Calculated properties

- MgLaCd2 [Fm-3m]: MACE-MPA-0 (machine-learned potential) volume 25.8 Å³ per atom
- Ta2Au [Fmmm, No. 69]: PBEsol (remark: without LO-TO splitting) highest phonon wavenumber at q = 0 (without LO–TO splitting) 182 1/cm
- LaPd4Zn [Cmmm, No. 65]: SCAN+rVV10 volume 17.7 Å³ per atom
- ordered Hf0.5Zr0.5SnO4 [C2, No. 5]: PBEsol conduction-band effective mass 0.42 m_e
- HfSi2GeO8 [Cmmm, No. 65]: PBEsol conduction-band effective mass 0.43 m_e
- Co7Au [Fm-3m, No. 225]: r2SCAN volume 11.8 Å³ per atom
- FrCdI3 [Pm-3m, No. 221]: LDA+SOC volume 39.2 Å³ per atom
- AgGeSiP3 [Cm]: PBEsol density of states N(E) averaged over approximately EF ± 0.2 eV 0.100 states/eV per atom, shear modulus (VRH average) 36.09 GPa, VRH Young's modulus 95.01 GPa, polycrystalline Poisson's ratio ν (Hill average) 0.317, aggregate compressional wave velocity VP 5.654 km s⁻¹, isotropic aggregate VS 2.929 km s⁻¹